Within r2SCAN+rVV10, the reaction NH2* + Hthd → thd* + NH3 (Hthd = 2,2,6,6-tetramethyl-3,5-heptanedione (enol)) on amorphous Si₃N₄ with surface densities of 4.3 NH₂ and 4.3 NH per nm² (2.33 nm² periodic slab model) (remark: not checked against measurements; its edge-sharing tetrahedra may be unusually reactive; one patch of a glass that a learned potential made; the slab has a lower form) is found to have an E(separated products) − E(separated reactants) of -0.44 eV.

Within GGA-PBEsol, CuAu3 in Pm-3m (remark: not checked against measurements) is found to have a total Fermi surface area, summed over both spins of 28.0 Å⁻², an average carrier speed at the Fermi level of 10.7 ×10⁵ m/s and an electronic density of states at the Fermi energy, N(EF) of 0.301 states/(eV atom).